Computed values

Formula  Space group  Case  Functional  Remark  Electron affinity [eV]  observed
CuPt-ordered GaAlAs2  R3m  (11-20) surface, 6.0 Å film  LDA  -  5.08  -
Mo2TeS3  -  sheet  GGA-PBEsol  -  3.84  -
Ag2GeS3  Cmc21  (100) surface, 5.8 Å film  LDA  -  4.48  -
Ge3H  -  two-dimensional structure, chlorine replacing the outermost hydrogen  GGA-PBEsol  -  5.58  -
Ba2Ag2PBi  P-6m2, #187  (11-20) surface plane, slab thickness = 7.1 Å  r2SCAN+D3(BJ)  -  3.52  -
ordered W0.5Mo0.5Se2  Pmmn, #59  two-dimensional structure, thickness of 5 layers  PBE+D3(BJ)  -  3.98  -
ordered Sn0.5Si0.5C  I-42d, #122  (110) surface plane, slab thickness = 6.7 Å  rev-vdW-DF2  -  4.78  -
ordered Al0.25Ga0.75As  Cm, #8  (010) surface plane, slab thickness = 7.9 Å  GGA-PBEsol  -  3.76  -
MgNb2O6  P-421m, #113  (100) surface plane, slab thickness = 9.5 Å  HSE06@PBE  -  3.91  -
SrCaTi2O6  I-42m  (100) surface, 5.5 Å film  r²SCAN  -  2.19  -
Sb2Ge3O9  -  two-dimensional structure  GGA-PBEsol  -  2.35  -
monoclinic ZrO2  P21/c  (001) surface, 5.2 Å film  LDA  -  3.77  ZrO2 (phase not stated): electron affinity 2.5 eV
wurtzite InSb  P63mc  (10-10) surface, 12.0 Å film  GGA-PBEsol  -  3.99  InSb (cubic, F-43m): electron affinity 4.59 eV
rhombohedral SbI3  R-3  sheet, 1 layer  r²SCAN  -  3.86  -
ordered Sr0.5Ca0.5H2  Pmc21, #26  (010) surface plane, slab thickness = 6.9 Å  BLYP+D3(BJ)  -  0.53  -
Bi2InSbTe6  -  neutral Te vacancy (site 5 of 6) in a sheet, 20-atom cell  LDA  doubtful  4.88  -
Mg4ZnO5  C2/m  (100) surface, 17.2 Å film  r²SCAN  -  3.83  -
Sb2Te3  -  sheet  r²SCAN  -  4.19  -
Sc2TiSiO7  Cm, #8  (010) surface plane, slab thickness = 4.3 Å  GGA-PBEsol  -  2.08  -
ordered Mg0.5Cd0.5Se  R3m, #160  (11-20) surface plane, slab thickness = 8.5 Å  WC  -  4.06  -
ScNbN2Br2  Pmm2, #25  two-dimensional structure, thickness of 2 layers  LAK  doubtful  6.93  -
MgTiNi2Bi2  R3m, #160  (11-20) surface plane, slab thickness = 8.6 Å  PW91  -  4.05  -
galena (PbS)  Fm-3m  (001) surface, 18.0 Å film  HSE  -  3.17  PbS (Fm-3m): electron affinity 4.6 eV (300 K)
AsGaSe2Te  Cm, #8  two-dimensional structure, layer number N = 1  HSE  doubtful  5.37  -